First-principles data

DD-PBE0 on HSE06 geometries predicts that a substitutional F impurity at the O site complexed with a substitutional N impurity at the O site in hafnium zirconium oxide HfZrO4 (Pc) (polar orthorhombic phase, Hf and Zr in alternate (001) planes, charge +1, spin 1/2, on the O site with 1 Hf and 2 Zr at a mean 2.11 Å and the O site with 2 Hf and 1 Zr at a mean 2.11 Å, about C1 symmetry, nucleus: Zr with 6 O at 2.03 to 2.30 Å and 1 N at 2.22 Å, 2.22 Å from the atom with the most spin) (remark: this charge is never the stable one; the isotropic part lacks core polarization) has an anisotropic component (A∥ − A_iso)/2 of the ⁹¹Zr hyperfine tensor of -0.61 MHz.

r²SCAN on HSE06 geometries gives Si on Zr's site next to Ti on Zr's site in monoclinic ZrO2 (P21/c) (charge -1, spin 1/2, about C1 symmetry, nucleus: Zr with 7 O at 2.07 to 2.25 Å, 3.37 Å from the atom with the most spin) (remark: hardly checked against measurements for such a metal; the isotropic part lacks core polarization; in a test radical the isotropic part was over 25% off the all-electron value) an anisotropic component (A∥ − A_iso)/2 of the ⁹¹Zr hyperfine tensor of 0.27 MHz.